When gaseous MoCl2(CO) (name: carbonyldichloromolybdenum) is calculated with ωB97M-V//ωB97X-D3(BJ) (remark: not checked against measurements), the vertical photodetachment energy of the anion is 2.74 eV. We ran r2SCAN on r2SCAN+rVV10 geometries on a C atom (in C7H8OSi; bonded to H and 2 C; one of 5 alike) of the adsorbed product of the step O-H* + O-SiPh(OMe)2* → (O)2SiPh(OMe)* + MeOH (earlier: SiPh(OMe)3 binds at O-H and loses OMe as MeOH) on amorphous SiO₂ surface with OH at an areal density of 4.1 nm⁻² (coverage 0.69 × 10¹⁴ cm⁻²) (remark: one small patch, and a learned potential made the glass; the surface is metastable, as it has a lower form; the product may have lower forms) and found that its C Bader charge (ground state) is -0.05 e, its q_Bader(C) with the core hole (hole charge included) is -1.22 e, its core-hole-induced increase in the adsorbate's Bader electron count (overestimates CT) is 0.08 and its highest minus lowest initial-state C 1s core-level shift (CLS) among like atoms is 0.19 eV. When hafnium-doped wurtzite AlN (6.25% of the cation sites) with 2.08% compensating cation vacancies ((0001) film, -3% epitaxial strain, one Al₄₄Hf₃N₄₈ SQS supercell) is calculated with r2SCAN+rVV10 (remark: not checked against measurements), the longitudinal acoustic velocity along c (open circuit) is 10.28 km/s. When the reaction Pt(CH2CHCH2)2(g) + 1/2 Si2H6(g) → PtSi(s) + 2 CH3CHCH2(g) + 1/2 H2(g) is calculated with ωB97M(2) with measured sublimation enthalpies and rev-vdW-DF2's formation energy of the solid (remark: the same calculation in ωB97M-V missed its lab check), the ΔrH(298 K) is -3.43 eV. When AlEt3 adsorbed on bare NiSi(010), in the setting Pnma, whose b is the shortest axis (coverage 0.89 per nm², reacted: split into AlC4H10 (on Ni) and C2H5 (on Si), 1 Al-C bond opened) is calculated with rev-vdW-DF2 (remark: not checked against measurements; the thin slab distorts; counts from the monomer, though the vapour can be largely dimers; the surface is metastable, as it has a lower form; other products may be lower), the reactive adsorption energy relative to the gas-phase molecule (negative = exothermic) is -2.59 eV. We ran GGA-PBEsol on In₃Ir (P4₂/mnm, no. 136) (structure optimized with r2SCAN) and found that its G/A (ballistic) across (001) is 0.170 ×10¹⁵ S/m², its G/A (ballistic) across (100) is 0.142 ×10¹⁵ S/m², its G/A (ballistic) across (110) is 0.139 ×10¹⁵ S/m², its G/A (ballistic) across (101) is 0.150 ×10¹⁵ S/m² and its G/A (ballistic) across (111) is 0.149 ×10¹⁵ S/m². We ran HSE06 ΔSCF on a Si atom (bonded to 1 F at 1.61 Å and 3 Si at 2.31 to 2.42 Å; bonded to the added F; 1.5 Å into the Si from the interface) at an O vacancy with added 2 F (charge 0; 0.4 Å into the amorphous SiO2 from the interface) in a stack of model 2 of the SiO₂/Si(001) interface (remark: atoms' shifts narrowly missed their lab check; one small model of the interface; the frozen core made Si's shifts 12% too large in test molecules) and found that its Si 2p BE shift vs. the same atom without the defect is -0.07 eV. We ran RPBE//rev-vdW-DF2 on CHCHCHCHCHC(ads) on TiN(100) with N/Ti termination (remark: the same calculation in rev-vdW-DF2 missed its lab check) and found that its formation energy referenced to gas-phase CH₄ and H₂ is 10.38 eV. When the gas-phase reaction VI4 → VI3 + I is calculated with a collision-limit estimate on PBE0-D3(BJ) (remark: not checked against measurements), the log10 of the upper-bound first-order rate constant (s⁻¹) in the high-pressure limit at 200 °C is -1.1, the log10 of the upper-bound first-order rate constant (s⁻¹) in the high-pressure limit at 300 °C is 2.1 and the log10 of the upper-bound first-order rate constant (s⁻¹) in the high-pressure limit at 400 °C is 4.4. We ran DD-PBE0 on HSE06 geometries on O on N's site next to a vacancy of N in beta-Si3N4 (P63/m) (charge +1, spin 1/2, on the N site with 3 Si at a mean 1.73 Å and the N site with 3 Si at a mean 1.74 Å, about Cs symmetry, nucleus: N with 3 Si at 1.75 to 1.77 Å, 3.89 Å from the atom with the most spin) (remark: this charge is never the stable one) and found that its ¹⁴N isotropic hyperfine coupling constant is 2.73 MHz, its ¹⁴N dipolar HFCC A_dip (A∥ = A_iso + 2A_dip) is 0.30 MHz, its CQ(¹⁴N) is -2.55 MHz and its ∫(ρ↑ − ρ↓) dV over the atom's Voronoi cell is 0.003 electrons. When the Σ13 (001) twist grain boundary in fcc Rh is calculated with r2SCAN + Landauer transport (remark: this method missed its lab check), the AR is 0.394 fΩ m², the mean electron reflectivity is 48.4 % and the conductance per area from the Landauer formula is 1.228 ×10¹⁵ S/m². When the gas-phase dissociative ionization e⁻ + YBr2(NH2) → YBr(NH2)⁺ + Br + 2 e⁻ is calculated with r2SCAN-D4//ωB97X-D3(BJ) (remark: not checked against measurements), the thermochemical threshold at 0 K is 10.72 eV. We ran DD-PBE0 on a single H atom trapped in an O vacancy in low-density amorphous InGaZnO₄ (5.24 g cm⁻³) (site mean) (remark: a learned potential made the glass; not checked against measurements; some of its traps are shallow in r2SCAN, and may ionise in a larger cell) and found that its transition level ε(1+/1-) measured down from the CBM is 0.06 eV and its depth of the ε(+1/-1) transition level below the CBM, after any downhill hop at each charge is -0.08 eV. When Ti in place of one W atom 3.1 Å below the W(100) surface is calculated with rev-vdW-DF2, the Ti z-coordinate relative to the top atoms of the clean slab (positive towards vacuum) is -3.07 Å, the Ti displacement from the ideal lattice site is 0.01 Å, the minimum Ti–W interatomic distance is 2.73 Å, the Bader charge of the titanium atom is 1.12 e and the largest atomic displacement in the host lattice is 0.02 Å. We ran RPBE//rev-vdW-DF2 on *SiCl₂SiCl₃ → *SiCl₃ + *SiCl₂ on the Si-terminated (101̄2) facet of NbSi₂ (remark: not checked against measurements) and found that its ΔE of reaction with adsorbates at infinite separation is -0.23 eV. We ran PBE0-D3(BJ) on gaseous RhCl3 (remark: a ground state's spin is unsure) and found that its energy of the triplet above the singlet is -13.1 kJ mol⁻¹ and its energy of the quintet relative to the singlet is 15.6 kJ/mol. When an O atom (bonded to 1 In, 1 Ga and 1 Zn; 3.93 Å from the defect) at interstitial H (charge -1; as a hydroxyl; nearest metals Zn at 2.4 Å, Zn at 2.4 Å, Zn at 2.6 Å, Ga at 2.7 Å and Ga at 2.8 Å) in amorphous InGaZnO_x (In/Ga/Zn molar ratio 1/3/6) is calculated with r2SCAN meta-GGA (remark: not checked against measurements; a learned potential made the glass; metals trap two of the electrons, and in HSE06 such forms are almost never as stable as charge +1; includes a lasting rearrangement of the glass; without the cell's charged background, about 0.2 eV higher per unit of positive charge; with the core hole its sign may differ), the O 1s BE shift (initial state only) vs. mean O BE of the defect-free film is -0.42 eV and the O 1s binding energy shift in the initial-state approximation, relative to the same atom without the defect is -0.08 eV. When B incorporated on the O sublattice in rhombohedral FOY (R3̄m, no. 166) is calculated with HSE06 hybrid DFT (remark: this charge state isn't settled), the B–Y nearest-neighbour bond length for charge -1 is 2.31 Å, the off-center distance of the B dopant, charge state -1 is 0.10 Å, the B–Y nearest-neighbour bond length for charge -2 is 2.21 Å, the off-center distance of the B dopant, charge state -2 is 0.05 Å, the B–Y nearest-neighbour bond length for charge -3 is 2.24 Å and the off-center distance of the B dopant, charge state -3 is 0.05 Å. When one Cl2 molecule in porous organosilicate glass (SiCOH) with a CH3:Si ratio of 2:3 (Si₂₇C₁₈O₄₅H₅₄ model) (lowest-energy site in one cell, centered 3.02 Å from the nearest atom of the pristine glass, shortest contact Cl–O 2.69 Å) is calculated with PBE0-D3(BJ) on r2SCAN+rVV10 geometries (remark: not checked against measurements; the glass is a bond-switching model; for the intact gas, which may also react with the glass), the E_sol (vs. free gas, < 0 if bound) is -0.42 eV. When the P21/c monoclinic phase of HfO₂ with Sr dopants at 6.25% of cation sites and charge-neutralizing O vacancies at 3.12% of sites (in-plane cell vectors of the polar phase's (001) plane scaled by 0% biaxial strain, own orientation of lowest energy, one special quasi-random Hf₃₀Sr₂O₆₂ cell) is calculated with r2SCAN meta-GGA (remark: not checked against measurements), the min(apc, bpc, cpc) is 5.036 Å, the length of the middle pseudocubic axis is 5.274 Å and the longest pseudocubic lattice constant is 5.321 Å. We ran r2SCAN meta-GGA on the 28 In atoms in amorphous InGaZnO_x (In/Ga/Zn molar ratio 2/1/2) (defect-free, melt-quenched sample 2) (remark: such values missed their lab check, which had only other elements; a learned potential made the glass) and found that its ¹¹⁵In C_Q magnitude averaged over all sites is 203 MHz, its average absolute nuclear quadrupole coupling constant (C_Q) of ¹¹⁵In for the 9 sites with 5-fold oxygen coordination is 192 MHz and its average absolute nuclear quadrupole coupling constant (C_Q) of ¹¹⁵In for the 17 sites with 6-fold oxygen coordination is 201 MHz. When Hf on In's site in zinc-blende InP (F-43m) (charge +1, no free-carrier scattering, 1e20 defects/cm³, 300 K, relaxation-time approximation) is calculated with r2SCAN + T-matrix and Boltzmann transport (remark: this method missed its lab check on dopants that give free carriers; the defect's scattering is probably a little low), the phonon frequency at 50% thermal conductivity accumulation is 1.3 THz and the phonon mean free path at 50% cumulative thermal conductivity is 310 nm. When Ru incorporated on the Al sublattice in zinc-blende AlAs is calculated with r2SCAN meta-GGA, the Bader charge of the Ru atom in charge state +1 is 0.18 e and the Bader charge of the Ru atom in charge state 0 is 0.16 e. When the etch step (*Si)2(*SiCl)SnCl + HCl(g) → (*Si)2SnCl2 + *SiHCl (HCl breaking the Sn-Si dimer bond; Sn in place of the reacting Si atom) on Si(100)-(2×1), with one Cl on each dimer atom (1.18 nm² cell) is calculated with r2SCAN+rVV10, the new Sn-Cl bond length in the product is 2.35 Å and the new Si-H bond length in the product is 1.49 Å.